* monoclinic HfO₂, W_Hf center, net spin 2 μB at charge -2 and 1 μB at charge -3, in a metastable form at charge -2: hybrid DFT (HSE06) (remark: one charge is never the lowest (negative U); the same atoms are lower as another defect; from an extrapolated curve; such values missed their lab check) Franck–Condon shift dFC in charge state -3, from the geometry of charge state -2 2.59 eV
* α-quartz SiO₂ in #154, As_Si center, net spin 1 μB at charge 0 and 0 μB at charge -1: DFT (r2SCAN) (remark: one charge is never the lowest (negative U); such values missed their lab check) Franck–Condon shift dFC in charge state 0, from the geometry of charge state -1 1.48 eV, S (q = 0, from the q = -1 geometry) 40, ħω_eff, charge state q = 0, along the 0/-1 configuration coordinate 31 meV, Franck–Condon shift dFC in charge state -1, from the geometry of charge state 0 1.74 eV, S (q = -1, from the q = 0 geometry) 42, ħω_eff, charge state q = -1, along the 0/-1 configuration coordinate 35 meV
* wurtzite GaN in P63mc, Ga on N's site, net spin 1 μB at charge +3 and 2 μB at charge +2, in a metastable form at charge +2: hybrid DFT (HSE06) (remark: one charge is never the lowest (negative U); such values missed their lab check) Franck–Condon shift dFC in charge state +3, from the geometry of charge state +2 0.84 eV, Franck–Condon shift dFC in charge state +2, from the geometry of charge state +3 1.42 eV